Computed values

Calculations on AlIn₃P₃As in Cm with HSE12 yield a computed largest Eg near the Fermi energy of 1.949 eV and a computed electronic gap between occupied and empty levels of 1.949 eV.
Calculations on the (0001) facet of Zr₃Y in P6₃/mmc (7.8 Å thick film) with mBEEF yield a work function of 3.92 eV.
Calculations on C substituting for B (3-fold site) in Nb3B4 in C2/m (1 in 20) with r²SCAN+SOC yield an electronic DOS in a window of about ±0.4 eV centered on the Fermi energy of 0.302 states/eV per atom.
Calculations on the (110) facet of FeCrSb₄ in P2/m (8.3 Å thick film) with HSE06 hybrid DFT yield a work function of 4.68 eV.
Calculations on a free-standing 2D crystal of ZrTeHI in R3m (2 layers thick) with rVV10 (remark: doubtful) yield an electron affinity (EA) of 3.04 eV.
With N12-SX, we obtain for the (100) facet of PdBa₂PH in P2₁/m (13.0 Å thick film) an electron affinity (EA) of 1.10 eV.
Calculations on B substituting for Cu in Cu2 O2 Sr1 in I4_1/amd, #141 (dopant: B, 5%) with r2SCAN meta-GGA yield a ⟨dNN⟩ (dopant site, 2-fold coordination) of 1.391 Å and a relative change in volume per atom of -0.633 %.
With GGA-PBEsol, we obtain for the (010) surface of RuCoCu2Al5 in Imm2 (12.3 Å film) a mean nearest-neighbour distance of 2.432 Å, a film thickness t from the outermost nuclear positions of 10.74 Å and a shortest interatomic contact of 2.381 Å.
Calculations on the (110) facet of MoW₂Nb₈ in C2/m (8.5 Å thick film) with r2SCAN meta-GGA (remark: doubtful: it includes the strain energy of another functional's geometry) yield a specific surface energy of 2.73 J m⁻².
Calculations on Hf substituting for Ta in TiTa2W3 in P4/mmm (1 in 8) with MS-PBEl (remark: doubtful: it includes the strain energy of another functional's geometry) yield an energy of substitution of 0.68 eV.
With PET-OMat-S (machine-learned potential), we obtain for Pd₂ZrSc₃ in P4/mmm a bulk modulus K of 87 GPa.
Calculations on the (110) facet of GaCu₂Mn in Fm3̄m (6.2 Å thick film) with HSE06 hybrid DFT yield an electronic DOS in a window of about ±0.2 eV centered on the Fermi energy of 0.327 states/eV per atom and a max. atomic spin moment ms of 4.363 μB.
With PET-OMAD-S (machine-learned potential), we obtain for La₂AsTe in R3̄m a single-crystal elastic constant C44 of 47.00 GPa, a ν_VRH of 0.348, a vL (polycrystal) of 3.801 km/s, a transverse elastic wave velocity in the polycrystal of 1.835 km/s and a θD from elastic constants of 195.9 K.
Calculations on CaH₂O₂ in P3̄m1 with DD-RSH-CAM yield a computed largest Eg near the Fermi energy of 8.822 eV and a computed electronic gap between occupied and empty levels of 8.822 eV.
Calculations on the (110) facet of lithium aluminum selenide (LiAlSe₂) in I4̄2d (6.2 Å thick film) with r2SCAN meta-GGA yield an electron affinity (EA) of 3.29 eV.
Calculations on a sheet of WSSe in Pmma (1 layer) with rVV10 yield a valence band maximum below the vacuum level of 5.48 eV.